Calculations on Ca3GaAs3 [Pnma, no. 62] with the study of doping limits (r²SCAN, against HSE06's band edges) yield an n-type pinning energy below the CBM of -0.12 eV and a p-type doping limit above the VBM of -0.26 eV.
With the study of doping limits (r²SCAN, against HSE06's band edges), we obtain for SrZnSnSe4 [Ama2, no. 40] an n-type pinning energy below the CBM of 0.67 eV, a p-type doping limit above the VBM of 0.71 eV and a larger of the doping-limit offsets EC − E_lim(n) and E_lim(p) − EV of 0.71 eV.
With the study of doping limits (r²SCAN, against HSE06's band edges), we obtain for Sr3P4 [Fdd2, no. 43] an n-type pinning energy below the CBM of -0.35 eV and a p-type doping limit above the VBM of -0.17 eV.
With the study of doping limits (r²SCAN+rVV10, against HSE06's band edges), we obtain for ScInS3 [Cmc2_1, no. 36] an n-type pinning energy below the CBM of 0.19 eV and a p-type doping limit above the VBM of 0.48 eV.
Calculations on CuScSnS3 [Cmc21] with the study of doping limits (r²SCAN, against HSE06's band edges) yield an n-type pinning energy below the CBM of 1.20 eV and a p-type doping limit above the VBM of 0.15 eV.
With the study of doping limits (r²SCAN, against HSE06's band edges), we obtain for BaAs2O6 [C2/c, no. 15] an n-type pinning energy below the CBM of 0.81 eV.
With the study of doping limits (r²SCAN+rVV10, against HSE06's band edges), we obtain for InGeS3 [P-31m, no. 162] an n-type pinning energy below the CBM of -0.13 eV.
With the study of doping limits (r²SCAN+rVV10, against HSE06's band edges), we obtain for BaAu2SiSe4 [C222_1, no. 20] an n-type pinning energy below the CBM of 0.959 eV.
Calculations on BeCdGe2Sb4 [I-4, no. 82] with the study of doping limits (r²SCAN, against HSE06's band edges) yield an n-type pinning energy below the CBM of 0.03 eV and a p-type doping limit above the VBM of -0.26 eV.
Calculations on Ag2Zn(CO3)2 [R-3] with the study of doping limits (r²SCAN, against HSE06's band edges) yield an n-type pinning energy below the CBM of 1.19 eV.
Calculations on anosovite-type tritantalum pentanitride with the study of doping limits (r²SCAN, against HSE06's band edges) yield an n-type pinning energy below the CBM of -0.60 eV, a p-type doping limit above the VBM of 1.38 eV and a lower of the n-type and p-type doping limits of -0.60 eV.
Calculations on MgZn4Se5 [P3m1] with the study of doping limits (r²SCAN+rVV10, against HSE06's band edges) yield an n-type pinning energy below the CBM of -0.04 eV and a p-type doping limit above the VBM of -0.24 eV.
Calculations on Ga2TeS2 [Cc, no. 9] with the study of doping limits (r²SCAN, against HSE06's band edges) yield an n-type pinning energy below the CBM of 0.33 eV.
Calculations on luzonite Ga0.75Al0.25As [P-43m, no. 215] with the study of doping limits (r²SCAN+rVV10, against HSE06's band edges) yield an n-type pinning energy below the CBM of -0.12 eV, a p-type doping limit above the VBM of -0.61 eV and a lower of the n-type and p-type doping limits of -0.61 eV.
Calculations on Cu2ZnGeSe2S2 [Pmn2_1, no. 31] with the study of doping limits (r²SCAN, against HSE06's band edges) yield an n-type pinning energy below the CBM of 0.73 eV, a p-type doping limit above the VBM of 0.13 eV and a larger of the doping-limit offsets EC − E_lim(n) and E_lim(p) − EV of 0.73 eV.
With the study of doping limits (r²SCAN, against HSE06's band edges), we obtain for ordered Mg0.75Cd0.25O [Pmn2_1, no. 31] an n-type pinning energy below the CBM of -1.05 eV, a p-type doping limit above the VBM of 0.34 eV and a lower of the n-type and p-type doping limits of -1.05 eV.
Calculations on ScGa3S6 [R-3] with the study of doping limits (r²SCAN, against HSE06's band edges) yield an n-type pinning energy below the CBM of 0.32 eV and a p-type doping limit above the VBM of 0.87 eV.
Calculations on magnesium scandium sulfide thiospinel with the study of doping limits (r²SCAN+rVV10, against HSE06's band edges) yield an n-type pinning energy below the CBM of -0.15 eV, a p-type doping limit above the VBM of 0.41 eV and a lower of the n-type and p-type doping limits of -0.15 eV.
Calculations on Cu2CdGeSeS3 [Cm, no. 8] with the study of doping limits (r²SCAN, against HSE06's band edges) yield an n-type pinning energy below the CBM of 0.47 eV and a p-type doping limit above the VBM of 0.23 eV.
With the study of doping limits (r²SCAN, against HSE06's band edges), we obtain for strontium metagermanate [P-1, no. 2] an n-type pinning energy below the CBM of 0.61 eV and a p-type doping limit above the VBM of 1.22 eV.
With the study of doping limits (r²SCAN, against HSE06's band edges), we obtain for Lu3BiO6 [R-3, no. 148] an n-type pinning energy below the CBM of 2.18 eV and a p-type doping limit above the VBM of 0.62 eV.
With the study of doping limits (r²SCAN, against HSE06's band edges), we obtain for monocalcium gallate [Pna2_1, no. 33] an n-type pinning energy below the CBM of -0.13 eV and a p-type doping limit above the VBM of 1.50 eV.
With the study of doping limits (r²SCAN+rVV10, against HSE06's band edges), we obtain for Cu2MgGeSe4 [I-42m] an n-type pinning energy below the CBM of 0.589 eV and a p-type doping limit above the VBM of 0.06 eV.
With the study of doping limits (r²SCAN, against HSE06's band edges), we obtain for NaGe3P3 [Pmc2_1, no. 26] an n-type pinning energy below the CBM of 0.07 eV and a p-type doping limit above the VBM of 0.71 eV.
With the study of doping limits (r²SCAN, against HSE06's band edges), we obtain for AgCuHgGeS4 [I-4, no. 82] an n-type pinning energy below the CBM of 0.125 eV and a p-type doping limit above the VBM of 0.55 eV.
Calculations on Y6WO12 [R-3, no. 148] with the study of doping limits (r²SCAN, against HSE06's band edges) yield an n-type pinning energy below the CBM of 0.59 eV and a p-type doping limit above the VBM of 1.24 eV.
With the study of doping limits (r²SCAN, against HSE06's band edges), we obtain for X2-yttrium oxyorthosilicate [C2/c, no. 15] an n-type pinning energy below the CBM of 0.56 eV and a p-type doping limit above the VBM of 1.07 eV.
Calculations on CuHgInTe3 [Cm, no. 8] with the study of doping limits (r²SCAN+rVV10, against HSE06's band edges) yield an n-type pinning energy below the CBM of 0.135 eV and a p-type doping limit above the VBM of -0.05 eV.
Calculations on Ba2GaGeP [P2_1/m, no. 11] with the study of doping limits (r²SCAN, against HSE06's band edges) yield an n-type pinning energy below the CBM of -0.56 eV and a p-type doping limit above the VBM of -0.12 eV.
Calculations on pyrochlore samarium zirconate with the study of doping limits (r²SCAN, against HSE06's band edges) yield an n-type pinning energy below the CBM of 0.76 eV and a p-type doping limit above the VBM of 1.35 eV.
With the study of doping limits (r²SCAN+rVV10, against HSE06's band edges), we obtain for Ag2CdSnSeS3 [Cm, no. 8] an n-type pinning energy below the CBM of 0.08 eV and a p-type doping limit above the VBM of 0.37 eV.
Calculations on Cu2MgSnSe4 [I-4] with the study of doping limits (r²SCAN+rVV10, against HSE06's band edges) yield an n-type pinning energy below the CBM of 0.36 eV and a p-type doping limit above the VBM of 0.16 eV.